According to r²SCAN+rVV10//rev-vdW-DF2, hexagonal Sc₅Si₃ [P6₃/mcm, No. 193] (remark: counts from a magnetic state of an element, which rev-vdW-DF2 finds nonmagnetic) has an enthalpy of formation at 298 K (harmonic approximation) of -0.838 eV per atom.
At the optB88-vdW//rev-vdW-DF2 level, monoclinic MoO₂Cl₂ [Cc, No. 9] (remark: not checked against measurements; has imaginary modes) shows a formation enthalpy at 298 K in the harmonic approximation, referenced to solid Mo, O₂ gas at 1 bar and Cl₂ gas at 1 bar of -1.664 eV per atom.
According to optB88-vdW//rev-vdW-DF2, hexagonal Pt₂Si₃ [P6₃/mmc, No. 194] (remark: has imaginary modes) has an enthalpy of formation at 298 K (harmonic approximation) of -0.432 eV per atom.
At the RPBE//rev-vdW-DF2 level, hexagonal Al₅Mo [P6₃22, No. 182] shows an enthalpy of formation at 298 K (harmonic approximation) of -0.231 eV per atom.
According to optB88-vdW//rev-vdW-DF2, C40 TaSi₂ [P6₄22, No. 181] has an enthalpy of formation at 298 K (harmonic approximation) of -0.333 eV per atom.
At the RPBE//rev-vdW-DF2 level, CdCl2-type NiCl₂ (remark: not checked against measurements; open d shells are described poorly without a U) shows a harmonic formation enthalpy at 298 K relative to solid Ni and gaseous Cl₂ at 1 bar of -0.574 eV per atom.
At the rev-vdW-DF2 level, B2 NiAl [Pm-3m] shows an enthalpy of formation at 298 K (harmonic approximation) of -0.657 eV per atom.
At the optB88-vdW//rev-vdW-DF2 level, alpha-V₂O₅ (remark: not checked against measurements; has imaginary modes) shows a harmonic formation enthalpy at 298 K relative to solid V and gaseous O₂ at 1 bar of -2.464 eV per atom.
According to RPBE//rev-vdW-DF2, orthorhombic Ta₂P [Pnnm, No. 58] (remark: not checked against measurements) has a ΔHf(298 K) from Ta(s) and P(s, black), harmonic approximation of -0.733 eV per atom.
At the optB88-vdW//rev-vdW-DF2 level, tetragonal Al₂Zr₃ [P4₂/mnm, No. 136] shows an enthalpy of formation at 298 K (harmonic approximation) of -0.399 eV per atom.
According to RPBE//rev-vdW-DF2, Pt2Si [I4/mmm] has an enthalpy of formation at 298 K (harmonic approximation) of -0.709 eV per atom.
According to rev-vdW-DF2, monoclinic HfBr₄ [C2/c, No. 15] (remark: not checked against measurements; has imaginary modes) has a harmonic formation enthalpy at 298 K relative to solid Hf and gaseous Br₂ at 1 bar of -1.631 eV per atom.
At the rev-vdW-DF2 level, FeB-type TiSi [Pnma] shows an enthalpy of formation at 298 K (harmonic approximation) of -0.759 eV per atom.
According to optB88-vdW//rev-vdW-DF2, orthorhombic NiP [Pbca, No. 61] (remark: not checked against measurements) has a ΔHf(298 K) from Ni(s) and P(s, black), harmonic approximation of -0.417 eV per atom.
At the rev-vdW-DF2 level, WI2 [Cmce] (remark: not checked against measurements) shows a harmonic formation enthalpy at 298 K relative to solid W and gaseous I2 at 1 bar of -0.415 eV per atom.
According to rev-vdW-DF2, tetragonal W₂B [I4/mcm, No. 140] (remark: not checked against measurements) has an enthalpy of formation at 298 K (harmonic approximation) of -0.269 eV per atom.
At the rev-vdW-DF2 level, B2 AlRu shows an enthalpy of formation at 298 K (harmonic approximation) of -0.626 eV per atom.
At the optB88-vdW//rev-vdW-DF2 level, beta-Ta₂N (remark: not checked against measurements) shows a harmonic formation enthalpy at 298 K relative to solid Ta and gaseous N₂ at 1 bar of -1.003 eV per atom.
According to RPBE//rev-vdW-DF2, monoclinic CuF₂ (remark: not checked against measurements; open d shells are described poorly without a U) has a harmonic formation enthalpy at 298 K relative to solid Cu and gaseous F₂ at 1 bar of -1.427 eV per atom.
According to r²SCAN+rVV10//rev-vdW-DF2, gamma-brass Zn₁₁Rh₂ (remark: not checked against measurements) has an enthalpy of formation at 298 K (harmonic approximation) of -0.273 eV per atom.
According to optB88-vdW//rev-vdW-DF2, MoCl2 [Cmce] (remark: not checked against measurements) has a harmonic formation enthalpy at 298 K relative to solid Mo and gaseous Cl₂ at 1 bar of -1.126 eV per atom.
According to rev-vdW-DF2, Ti7Br16 [Pnnm] (remark: not checked against measurements; has imaginary modes; open d shells are described poorly without a U) has a harmonic formation enthalpy at 298 K relative to solid Ti and gaseous Br₂ at 1 bar of -1.406 eV per atom.
According to optB88-vdW//rev-vdW-DF2, tetragonal Ta₄N₅ [I4/m, No. 87] (remark: not checked against measurements) has a harmonic formation enthalpy at 298 K relative to solid Ta and gaseous N₂ at 1 bar of -1.265 eV per atom.
According to RPBE//rev-vdW-DF2, monoclinic MoOBr₃ [P2₁/c, No. 14] (remark: not checked against measurements; open d shells are described poorly without a U) has a formation enthalpy at 298 K in the harmonic approximation, referenced to solid Mo, O₂ gas at 1 bar and Br₂ gas at 1 bar of -0.872 eV per atom.
At the rev-vdW-DF2 level, IrO2 [P42/mnm] (remark: not checked against measurements) shows a harmonic formation enthalpy at 298 K relative to solid Ir and gaseous O₂ at 1 bar of -0.917 eV per atom.
According to r²SCAN+rVV10//rev-vdW-DF2, orthorhombic PtF₆ (remark: not checked against measurements; open d shells are described poorly without a U) has a harmonic formation enthalpy at 298 K relative to solid Pt and gaseous F₂ at 1 bar of -1.230 eV per atom.
According to rev-vdW-DF2, RuAl2 [Fddd] has an enthalpy of formation at 298 K (harmonic approximation) of -0.681 eV per atom.
At the optB88-vdW//rev-vdW-DF2 level, Rh2Al5 [P63/mmc] shows an enthalpy of formation at 298 K (harmonic approximation) of -0.746 eV per atom.
At the r²SCAN+rVV10//rev-vdW-DF2 level, hexagonal TiP [P6₃/mmc, No. 194] (remark: not checked against measurements) shows a ΔHf(298 K) from Ti(s) and P(s, black), harmonic approximation of -1.343 eV per atom.
At the RPBE//rev-vdW-DF2 level, orthorhombic Sc₃P [Pnma, No. 62] (remark: not checked against measurements) shows a ΔHf(298 K) from Sc(s) and P(s, black), harmonic approximation of -0.804 eV per atom.
At the rev-vdW-DF2 level, arsenopyrite-type RhP₂ [P2₁/c, No. 14] (remark: not checked against measurements) shows a ΔHf(298 K) from Rh(s) and P(s, black), harmonic approximation of -0.680 eV per atom.
According to RPBE//rev-vdW-DF2, tetragonal Mo₅Si₃ [I4/mcm, No. 140] has an enthalpy of formation at 298 K (harmonic approximation) of -0.385 eV per atom.